First-principles data

Formula; Case; Theory; Remark; Result
a-SiO2-coated a-InGaZnO4; "In atom (bonded to 4 O at 2.03 to 2.49 Å and 1 N at 2.09 Å; bonded to the added N; at the interface) at an O vacancy with added N (charge -1; 0.9 Å into the amorphous InGaZnO4 from the interface) in a stack"; r2SCAN ΔSCF on HSE06 geometries; "atoms' shifts narrowly missed their lab check; one small model of the interface"; XPS binding-energy shift of In 3d from the same atom's defect-free value -0.89 eV
isolated Al⁰–Os⁰ atom pair; zero of energy at infinitely separated atoms, lowest electronic state obtained; scalar-relativistic MP2; "not checked against measurements; lacks spin-orbit coupling, which matters here"; "interaction energy at a separation of 0.9 Å 179.4 eV; interaction energy at a separation of 1 Å 112.7 eV; interaction energy at a separation of 1.1 Å 70.94 eV; interaction energy at a separation of 1.2 Å 45.18 eV; interaction energy at a separation of 1.3 Å 29.05 eV; interaction energy at a separation of 1.4 Å 18.47 eV"